Ba₃AgSbO₆ (R3̄c, No. 167) | r2SCAN | square root of the per-axis mean-square displacement (MSD) of Ag at 0 K: 0.050 angstrom | square root of the per-axis mean-square displacement (MSD) of Ba at 0 K: 0.036 angstrom | square root of the per-axis mean-square displacement (MSD) of Sb at 0 K: 0.030 angstrom | square root of the per-axis mean-square displacement (MSD) of O at 0 K: 0.061 angstrom
lanthanum scandium rhodium oxide (La₂ScRhO₆) (P2₁/c, No. 14), evaluated at temperature T = 300 K | r2SCAN | intragranular κ_lat along the a axis (grain size 100 nm): 3.0 W m⁻¹ K⁻¹ | κL ∥ b (within one 100 nm grain): 2.9 W m⁻¹ K⁻¹ | c-axis κph within one 100 nm crystallite: 3.0 W m⁻¹ K⁻¹